Simulation summary

bare (010) surface of NiSi (space group Pnma, b < a and b < c), surface Ni atom (bonded to H and 4 Si, and to Si of the adsorbate; 0.2 Å above the adsorbate-free surface's top heavy atom; one of 2 alike) beside intact adsorbed Si2H6, coverage 0.89 per nm²; r²SCAN on r²SCAN+rVV10 geometries (remark: the thin slab distorts; the surface is metastable, as it has a lower form; at best metastable, as a reacted form is lower); atoms-in-molecules (AIM) charge on Ni in the ground state -0.47 e; final-state Bader charge of Ni, including the core-hole charge -0.07 e
bare NiAl(110), surface Ni atom (bonded to 6 Al and 4 Ni, and to C of the adsorbate; level with the adsorbate-free surface's top heavy atom) beside reacted Mo(CO)6 (split into C5MoO5 (on Al and Ni) and CO (on Ni)), coverage 1.08 per nm²; r²SCAN on r²SCAN+rVV10 geometries (remark: other products may be lower); atoms-in-molecules (AIM) charge on Ni in the ground state -1.23 e; final-state Bader charge of Ni, including the core-hole charge -0.56 e